ordered In0.5Ga0.5VO3 (C2/m) | r²SCAN+U | ΔHf: -2.22 eV/atom
ScZr3N5 (scandium zirconium nitride) (P-1) | r²SCAN | ΔHf: -1.82 eV/atom
Cu(OH)Br (P21/c) | r²SCAN+rVV10 | ΔHf: -0.75 eV/atom
LaTiAs2 (lanthanum titanium arsenide) (P-3m1) | r²SCAN+rVV10 | ΔHf: -1.20 eV/atom
intermetallic TiMo2In (Cmc21) | r²SCAN | ΔHf: -0.14 eV/atom
TiBN2 (Pmc21) | r²SCAN | ΔHf: -1.29 eV/atom
K3V2O6 (potassium vanadium oxide) (I4/mmm) | r²SCAN+U | ΔHf: -2.25 eV/atom
intermetallic HfCo6Pd8 (P-3) | r²SCAN | ΔHf: -0.20 eV/atom
Ag2HfSiO5 (Pnma) | r²SCAN | ΔHf: -2.31 eV/atom
Ca3Fe2C2H (I-4m2) | r²SCAN | ΔHf: -0.02 eV/atom
CuBi3 (P-3) | r²SCAN+rVV10 | ΔHf: 0.08 eV/atom
MgSiO3 (Cc) | r²SCAN | ΔHf: -2.94 eV/atom; vs experimental value: MgSiO3 (enstatite (α1), Pbca): formation enthalpy = -1550 kJ/mol (298 K)